First-principles data

## orthorhombic ordered Sn0.25Si0.25Ge0.5(010) slab (No. 44), 13.6 Å layer with hydrogen surface passivation
LDA results
E_vac − EF: 4.32 eV

## orthorhombic Rh2B(001) slab (No. 58), thickness t = 9.4 Å
rev-vdW-DF2 results
mean density of states in a window of roughly ±0.2 eV centred on EF: 1.098 states/eV per atom

## Sr2ScBiO6 (R-3), (11-20) surface, 8.7 Å film
HSEsol results
calculated minimum direct band gap: 2.726 eV

## NiAs-type AlP, Co_{Al}, 1-in-18 replacement
mBEEF results
remark: doubtful: it includes the strain energy of another functional's geometry
energy of substitution: 0.72 eV